DFT results

amorphous In₂O₃, O atom (bonded to 4 In; to 3 In without the defect; 2.77 Å from the defect) at an O vacancy (charge +2; the missing O was bonded to 4 In; nearest metals In at 2.2 Å, In at 2.3 Å, In at 2.3 Å, In at 2.7 Å and In at 3.6 Å)
functional: r2SCAN
remark: such values missed their lab check; a learned potential made the glass; includes a lasting rearrangement of the glass
¹⁷O NMR quadrupolar coupling parameter C_Q: -1.20 MHz
asymmetry η_Q of the quadrupole coupling tensor: 0.52

amorphous InGaZnO4 (cooled at 270 K/ps), O atom (bonded to 1 In, 1 Ga and 1 Zn; 3.41 Å from the defect) at interstitial H (charge +1; as a hydroxyl; nearest metals Ga at 2.4 Å, Zn at 2.4 Å, Zn at 2.6 Å, Zn at 2.9 Å and Zn at 3.2 Å)
functional: r2SCAN
remark: such values missed their lab check; a learned potential made the glass
¹⁷O NMR quadrupolar coupling parameter C_Q: 4.60 MHz
asymmetry η_Q of the quadrupole coupling tensor: 0.44